Simulation summary

At the HSE06 level, ZrAu2Al (P63/mmc) (-0.8% biaxial strain in the (0001) plane) shows a DOS within ~0.2 eV of E$_{F}$ of 0.374 states/eV per atom. According to HISS, Pt$_{6}$Ag$_{2}$Zn (Fmmm, no. 69) ((001) in-plane biaxial strain of +1.2%) has a DOS within ~0.2 eV of E$_{F}$ of 0.452 states/eV per atom, a strain energy per atom of 3.600 meV per atom and a mean in-plane stress σ$_{∥}$ (positive = tensile) of 3.038 GPa. According to optPBE-vdW, CoNi$_{2}$Pd$_{2}$ (I4/mmm, no. 139) has a DOS within ~0.2 eV of E$_{F}$ of 1.318 states/eV per atom, a degree of spin polarisation around E$_{F}$ of -64.23 % and a maximum spin magnetic moment on a single atom of 1.813 μB. At the SOGGA level, hexagonal WC (P$\bar{6}$m2, no. 187) (-3% strain applied along the [11$\bar{2}$0] axis) shows a DOS within ~0.2 eV of E$_{F}$ of 0.134 states/eV per atom, a strain energy per atom of 20.25 meV per atom and a longitudinal stress in uniaxial tension (+) or compression (−) of -21.83 GPa. According to LDA, Fe3SnCd2 (P4/mmm) (on the lattice of Fe3GaCd2) (remark: doubtful: it relaxed to a cell whose proportions differ from the given one's by over 8%) has a DOS within ~0.2 eV of E$_{F}$ of 1.257 states/eV per atom, a degree of spin polarisation around E$_{F}$ of -73.71 %, a maximum spin magnetic moment on a single atom of 2.370 μB, a magnetocrystalline anisotropy energy (MAE, easy axis positive) of -0.107 meV per atom, a K$_{u}$ of -1.268 MJ/m³ and a μ$_{orb}$ of the most magnetic element of 0.058 μB. At the HSE12s level, CdSnS (P3m1, no. 156) ((0001) in-plane biaxial strain of -1.2%) shows a DOS within ~0.2 eV of E$_{F}$ of 0.286 states/eV per atom and a Fermi velocity averaged over the Fermi surface of 8.302 10⁵ m/s. According to HSE06, Hf$_{5}$IrGa$_{2}$ (I4/mmm, no. 139) has a DOS within ~0.2 eV of E$_{F}$ of 0.481 states/eV per atom, a VRH shear modulus G of 56.24 GPa, a modulus of elasticity (Hill average) of 147.8 GPa, a single-crystal elastic constant C11 of 205.3 GPa, a single-crystal elastic constant C12 of 116.4 GPa and a single-crystal elastic constant C13 of 103.5 GPa. At the r2SCAN level, α-Fe2O3 (R-3c) (at 2.5 GPa) (remark: doubtful: the run may have ended in a false, metastable or unconverged electronic or spin state) shows a DOS within ~0.2 eV of E$_{F}$ of 0.195 states/eV per atom, a degree of spin polarisation around E$_{F}$ of -100 % and a maximum spin magnetic moment on a single atom of 0.976 μB. In experiments on Fe2O3 (α, corundum, R-3c) at ambient pressure, the ordered moment is 5 μB (for Fe).